Simulation summary

GaBAs2 (No. 156), +1.2% biaxial strain in the (0001) plane by r2SCAN (remark: without LO-TO splitting) -> maximum zone-center phonon frequency (no LO-TO splitting) 633 1/cm
BiOI (No. 12) by HSE06+D3(BJ) (remark: without LO-TO splitting) -> maximum zone-center phonon frequency (no LO-TO splitting) 515 1/cm